Simulation summary

Within DFT-HSE06, an iron-on-hafnium substitution (FeHf) in hafnium zirconate (HfZrO4) (space group #7) (polar orthorhombic phase, Hf and Zr in alternate (001) planes, charge -1, spin 5/2, about C1 symmetry, nucleus: O with 1 Hf at 2.02 Å, 1 Fe at 2.07 Å and 1 Zr at 2.12 Å, 2.07 Å from the atom with the most spin) is found to have a ¹⁷O isotropic hyperfine coupling constant of -11.1 MHz, a ¹⁷O anisotropic HFCC A_aniso (A∥ = A_iso + 2A_aniso) of -2.76 MHz, a ¹⁷O nuclear quadrupole coupling e²Qq/h of 1.97 MHz, a quadrupole asymmetry parameter of 0.80, a net spin within the atom's Voronoi cell of 0.100 electrons and an integrated s spin density inside the atomic PAW sphere of 0.007 electrons. A hafnium–vacancy defect pair (HfSi–VO) in quartz (silicon(IV) oxide) (space group #154) (charge +1, spin 1/2, about C1 symmetry, nucleus: O with 2 Si at 1.59 to 1.64 Å, 1.59 Å from the atom with the most spin) was studied in r²SCAN on HSE06 geometries (remark: this charge is never the stable one; in a test radical the isotropic part was over 25% off the all-electron value), where its ¹⁷O isotropic hyperfine coupling constant equals -56.6 MHz and its ¹⁷O anisotropic HFCC A_aniso (A∥ = A_iso + 2A_aniso) equals -10.4 MHz. Within DD-PBE0 on HSE06 geometries, a titanium-on-hafnium substitution (TiHf) in monoclinic hafnium(IV) oxide (space group #14) (charge -2, spin 1, about C1 symmetry, nucleus: O with 3 Hf at 2.09 to 2.21 Å and 1 Ti at 2.26 Å, 2.26 Å from the atom with the most spin) is found to have a ¹⁷O isotropic hyperfine coupling constant of 1.25 MHz, a ¹⁷O anisotropic HFCC A_aniso (A∥ = A_iso + 2A_aniso) of -1.26 MHz, a ¹⁷O nuclear quadrupole coupling e²Qq/h of 0.37 MHz and a net spin within the atom's Voronoi cell of 0.039 electrons. A strontium vacancy (VSr) in antiferrodistortive strontium titanium trioxide (charge -1, spin 1/2, about C1 symmetry, nucleus: O with 2 Ti at 1.89 to 2.06 Å and 2 Sr at 2.64 to 2.74 Å, 2.71 Å from the atom with the most spin, mean of 2 alike) was studied in DD-PBE0 on HSE06 geometries (remark: this charge is never the stable one; some of the distortion may be the host's own), where its ¹⁷O isotropic hyperfine coupling constant equals -5.69 MHz, its ¹⁷O anisotropic HFCC A_aniso (A∥ = A_iso + 2A_aniso) equals -8.18 MHz, its ¹⁷O nuclear quadrupole coupling e²Qq/h equals -1.30 MHz and its net spin within the atom's Voronoi cell equals 0.048 electrons. A nitrogen-on-oxygen substitution (NO) in indium gallium zinc oxide (InGaZnO4) (space group #10) (Ga and Zn ordered in rows, charge +1, spin 1, on the O site with 2 Ga and 2 Zn at a mean 1.99 Å, about Cs symmetry, nucleus: O with 1 Zn at 1.97 Å and 3 In at 2.17 to 2.18 Å, 2.84 Å from the atom with the most spin, mean of 2 alike) was studied in r²SCAN on HSE06 geometries (remark: this charge is never the stable one; in a test radical the isotropic part was over 25% off the all-electron value), where its ¹⁷O isotropic hyperfine coupling constant equals -11.3 MHz and its ¹⁷O anisotropic HFCC A_aniso (A∥ = A_iso + 2A_aniso) equals -7.48 MHz. Fe on Ti's site in anatase TiO2 (space group I41/amd) (charge 0, spin 2, about D2d symmetry, nucleus: O with 1 Fe at 1.83 Å and 2 Ti at 2.01 Å, 1.83 Å from the atom with the most spin, mean of 2 alike) was studied in r²SCAN on HSE06 geometries (remark: in a test radical the isotropic part was over 25% off the all-electron value), where its ¹⁷O isotropic hyperfine coupling constant equals -5.46 MHz and its ¹⁷O anisotropic HFCC A_aniso (A∥ = A_iso + 2A_aniso) equals 4.57 MHz. N on O's site next to a vacancy of O in alpha-Al2O3 (space group R-3c) (charge +2, spin 1/2, about C1 symmetry, nucleus: O with 4 Al at 1.86 to 2.03 Å, 2.5 Å from the atom with the most spin) was studied in PBEsol on HSE06 geometries, where its ¹⁷O isotropic hyperfine coupling constant equals -7.82 MHz, its ¹⁷O anisotropic HFCC A_aniso (A∥ = A_iso + 2A_aniso) equals -6.33 MHz, its ¹⁷O nuclear quadrupole coupling e²Qq/h equals 1.96 MHz and its net spin within the atom's Voronoi cell equals 0.035 electrons. Within DFT-HSE06, an aluminum–vacancy defect pair (AlGa–VGa) in β-gallium sesquioxide (space group #12) (charge -1, spin 1, on the Ga site with 4 O at a mean 1.84 Å and the Ga site with 4 O at a mean 1.84 Å, about C2h symmetry, nucleus: O with 4 Ga at 1.88 to 2.10 Å, 2.73 Å from the atom with the most spin, mean of 4 alike) is found to have a ¹⁷O isotropic hyperfine coupling constant of -2.30 MHz, a ¹⁷O anisotropic HFCC A_aniso (A∥ = A_iso + 2A_aniso) of -2.42 MHz, a ¹⁷O nuclear quadrupole coupling e²Qq/h of -2.28 MHz, a quadrupole asymmetry parameter of 0.41, a net spin within the atom's Voronoi cell of 0.025 electrons and an integrated s spin density inside the atomic PAW sphere of 0.001 electrons. A silicon-on-hafnium antisite defect (SiHf) in zircon-type hafnium(IV) silicate (charge -1, spin 1/2, about C1 symmetry, nucleus: O with 2 Si at 1.66 to 1.74 Å and 1 Hf at 2.29 Å, 1.74 Å from the atom with the most spin) was studied in DFT-HSE06, where its ¹⁷O isotropic hyperfine coupling constant equals -66.5 MHz, its ¹⁷O anisotropic HFCC A_aniso (A∥ = A_iso + 2A_aniso) equals -7.80 MHz, its ¹⁷O nuclear quadrupole coupling e²Qq/h equals -5.01 MHz, its quadrupole asymmetry parameter equals 0.68, its net spin within the atom's Voronoi cell equals 0.048 electrons and its integrated s spin density inside the atomic PAW sphere equals 0.007 electrons. A copper–vacancy defect pair (CuZn–VZn) in zinc monoxide (ZnO) (charge -1, spin 1, about Cs symmetry, nucleus: O with 1 Cu at 1.82 Å and 2 Zn at 1.94 Å, 1.82 Å from the atom with the most spin) was studied in PBEsol on HSE06 geometries, where its ¹⁷O isotropic hyperfine coupling constant equals -9.01 MHz, its ¹⁷O anisotropic HFCC A_aniso (A∥ = A_iso + 2A_aniso) equals -18.9 MHz, its ¹⁷O nuclear quadrupole coupling e²Qq/h equals -2.64 MHz and its net spin within the atom's Voronoi cell equals 0.331 electrons. Cl on O's site in monoclinic ZrO2 (space group P21/c) (charge +2, spin 1/2, on the O site with 3 Zr at a mean 2.09 Å, about C1 symmetry, nucleus: O with 3 Zr at 2.05 to 2.18 Å, 2.62 Å from the atom with the most spin) was studied in DD-PBE0 on HSE06 geometries (remark: this charge is never the stable one), where its ¹⁷O isotropic hyperfine coupling constant equals -11.0 MHz, its ¹⁷O anisotropic HFCC A_aniso (A∥ = A_iso + 2A_aniso) equals -11.0 MHz, its ¹⁷O nuclear quadrupole coupling e²Qq/h equals -1.01 MHz and its net spin within the atom's Voronoi cell equals 0.064 electrons.